At the r2SCAN+rVV10 level, InGa4N5 [Imm2, orthorhombic] (remark: doubtful: it includes the strain energy of another functional's geometry) shows a formation enthalpy of -0.6 eV per atom.